SevenNet-0 (machine-learned potential) run on Ga6P3NSb2 (Cm) (remark: doubtful: the cell and its end members may not have kept one structure) finished: energy of mixing ΔE_mix (reference states: Ga3P2Sb and Ga3N2Sb, both in space group Cm) = 52.63 meV atom⁻¹